Simulation summary

CdMg$_2$Se$_2$Te (Cmc2$_1$, #36); r²SCAN+rVV10; spontaneous polarization 49.0 μC/cm²; switching energy barrier ΔE (upper limit) 92.9 meV/atom; upper bound on the polar well depth 92.9 meV/atom; upper bound on the theoretical polarization switching field 27.1 MV/cm; total-energy difference E(nonpolar reference) − E(polar) 92.9 meV/atom
Bi3NbO7 (C2221), electrons; HSE06 + spin-orbit coupling; max. power factor/τ (T = 300 K) 7.5 ×10¹⁰ W/(m K² s); max. power factor/τ (T = 600 K) 18 ×10¹⁰ W/(m K² s); max. power factor/τ (T = 900 K) 24 ×10¹⁰ W/(m K² s)
NaCl-type silver monofluoride; r²SCAN + spin-orbit coupling (remark: The undoped crystal's own electrons and holes change the coefficient by 10 μV/K or more up to 10²¹ per cm³ at 300 K, up to 10²¹ at 600 K and up to 10²¹ at 900 K, and the second set's often at heavier doping and lower temperature too. Those values hang on the overlap, and on giving electrons and holes the same relaxation time. r2SCAN can close a real gap. HSE06 gives these bands a gap of 1.31 eV); thermopower of the undoped material at 300 K assuming DOS-proportional scattering -49 μV K⁻¹; thermopower of the undoped material at 600 K assuming DOS-proportional scattering -55 μV K⁻¹; thermopower of the undoped material at 900 K assuming DOS-proportional scattering -58 μV K⁻¹
INbSe (R3m, #160); r²SCAN+rVV10 and HSE06; maximum polar LO phonon wavenumber 311 1/cm
SiO$_2$ (silicon(IV) oxide) (C222$_1$, #20); DFT-r2SCAN; electron Fröhlich coupling constant 1.81; polaronic binding energy of a conduction electron 191 meV; electron polaron effective mass 0.78 mₑ; dimensionless Fröhlich hole–phonon coupling constant 4.88; E$_{bind}$ of the hole polaron 539 meV; average longitudinal optical (LO) phonon energy 103 meV
α-germanium(II) sulfide; DFT-r2SCAN; hole Fröhlich mass 1.2 mₑ; Fröhlich-model mass m* of conduction electrons 0.46 mₑ
AsGePZn (I2$_1$2$_1$2$_1$, #24); HSE06 + spin-orbit coupling; intrinsic electron or hole concentration at 900 K 3.8e+15 cm⁻³
zuktamrurite (iron diphosphide), temp. 600 K; DFT-r2SCAN; Λ$_{median}$ of heat-carrying phonons 27 nm; thermal-conductivity-weighted median phonon group velocity 3.8 km s⁻¹; median τ of heat-carrying phonons 7.3 ps
ordered Mg$_{0.25}$Cd$_{0.75}$Te (Amm2, #38), p-type conduction; HSE06 + spin-orbit coupling; Seebeck coefficient at 900 K and a carrier concentration of 1e+18 cm⁻³ 634 μV K⁻¹; Seebeck coefficient at 900 K and a carrier concentration of 1e+19 cm⁻³ 436 μV K⁻¹; Seebeck coefficient at 900 K and a carrier concentration of 1e+20 cm⁻³ 244 μV K⁻¹; Seebeck coefficient at 900 K and a carrier concentration of 1e+21 cm⁻³ 88 μV K⁻¹
KSi (potassium monosilicide) (P$\bar{4}$3n, #218), temp. 300 K; DFT-r2SCAN; 50% thermal conductivity accumulation frequency 27 1/cm; 90% thermal conductivity accumulation frequency 58 1/cm
La$_4$O$_{12}$Zr$_3$ (P1, #1); DFT-r2SCAN (remark: without LO-TO splitting); highest Γ-point phonon frequency 681 1/cm
Al$_2$BaTe$_4$ (Cccm, #66); r²SCAN + spin-orbit coupling; intrinsic electron or hole concentration at 900 K 1e+15 cm⁻³
FIrSe$_2$ (R3m, #160), temp. 300 K; r²SCAN+rVV10; Λ$_{median}$ of heat-carrying phonons 63 nm; thermal-conductivity-weighted median phonon group velocity 2.6 km s⁻¹; median τ of heat-carrying phonons 20 ps
Ag$_3$P$_7$Sn (P2$_1$/m, #11), temp. 600 K; DFT-r2SCAN; κ$_L$ 1.4 W m-1 K-1; isotopically pure lattice thermal conductivity 1.4 W m-1 K-1; lattice thermal conductivity at a crystallite size of 100 nm 0.99 W m-1 K-1; phonon thermal diffusivity D$_{ph}$ 0.70 mm²/s; isochoric heat capacity per unit volume 1.99 MJ/(m³ K); heat-capacity-weighted anharmonic linewidth (% of frequency) 4.0
YAgCr2O8 (I-4), at 600 K; DFT-r2SCAN; Λ$_{median}$ of heat-carrying phonons 3.6 nm; thermal-conductivity-weighted median phonon group velocity 2.3 km s⁻¹; median τ of heat-carrying phonons 1.6 ps
Tl2MnSnTe4 (I-42m); r²SCAN+rVV10 and PBEsol+U; stiffness coefficient c$_{11}$ 40.9 GPa; stiffness coefficient c$_{12}$ 17.9 GPa; stiffness coefficient c$_{13}$ 17.4 GPa; stiffness coefficient c$_{33}$ 58.1 GPa; stiffness coefficient c$_{44}$ 15.8 GPa; stiffness coefficient c$_{66}$ 14.0 GPa
Be$_2$CuGaSe$_4$ (I$\bar{4}$2m, #121), conduction-band electrons; HSE06 + spin-orbit coupling; max. power factor/τ (T = 300 K) 11 ×10¹⁰ W/(m K² s); max. power factor/τ (T = 600 K) 37 ×10¹⁰ W/(m K² s); max. power factor/τ (T = 900 K) 67 ×10¹⁰ W/(m K² s)
In$_2$STe$_3$Zn (P1, #1), temp. 600 K; r²SCAN+rVV10; lattice thermal conductivity along the a axis within a single 100 nm grain 1.3 W m-1 K-1; intragranular κ$_{lat}$ along the b axis (grain size 100 nm) 1.3 W m-1 K-1; phonon thermal conductivity in the c direction inside one 100 nm grain 1.4 W m-1 K-1
Hf$_2$Ru$_3$Sb$_2$ (R3m, #160), temp. 300 K; DFT-r2SCAN; κ$_L$ 10 W m-1 K-1; isotopically pure lattice thermal conductivity 11 W m-1 K-1; lattice thermal conductivity at a crystallite size of 100 nm 6.4 W m-1 K-1; phonon thermal diffusivity D$_{ph}$ 4.7 mm²/s; isochoric heat capacity per unit volume 2.17 MJ/(m³ K); heat-capacity-weighted anharmonic linewidth (% of frequency) 0.47
KPO$_2$F$_2$ (potassium difluorophosphate) (Pnma, #62); DFT-HSE06; clamped-ion dielectric permittivity ε(∞) 1.98; refractive index 1.41; birefringence 0.035; electronic zero-frequency reflectivity R(0) 0.029; clamped-ion polarisability 5.45 Å³ per formula unit
cristobalite-like boron orthophosphate; DFT-r2SCAN (remark: signs depend on the cell's orientation); linear electro-optic coefficient r$_{63}$ -0.61 pm/V; linear electro-optic coefficient r$_{41}$ -0.61 pm/V; linear electro-optic coefficient r$_{13}$ -0.39 pm/V; linear electro-optic coefficient r$_{51}$ -0.28 pm/V
ErP (erbium monophosphide) (Fm$\bar{3}$m, #225); r²SCAN + spin-orbit coupling (remark: The undoped crystal's own electrons and holes change the coefficient by 10 μV/K or more up to 10²⁰ per cm³ at 300 K, up to 10²¹ at 600 K and up to 10²¹ at 900 K, and the second set's often at heavier doping and lower temperature too. Those values, of which some even have their sign reversed, hang on the overlap, and on giving electrons and holes the same relaxation time. r2SCAN can close a real gap. In the DFT code and without spin-orbit coupling, HSE06 gives these bands no gap); intrinsic conductivity per unit relaxation time (σ/τ) at T = 300 K 81 ×10¹⁸ per Ω m s; intrinsic conductivity per unit relaxation time (σ/τ) at T = 600 K 83 ×10¹⁸ per Ω m s; intrinsic conductivity per unit relaxation time (σ/τ) at T = 900 K 86 ×10¹⁸ per Ω m s
BaFPt (R$\bar{3}$m, #166), temp. 600 K; DFT-r2SCAN; median phonon group velocity (heat-carrying modes, κ$_{max}$ direction) 1.4 km s⁻¹; median lifetime of the phonons responsible for heat conduction along the easiest heat-flow direction 9.7 ps
zinc blende beryllium polonide; DFT-r2SCAN; average longitudinal optical (LO) phonon energy 57 meV